Simulation summary

Q: What does DFT (r2SCAN) give for Al<sub>2</sub>B<sub>4</sub>N<sub>3</sub>P<sub>3</sub> in Cm (remark: doubtful: it includes the strain energy of another functional's geometry)?
A: The enthalpy of formation is -0.55 eV/atom.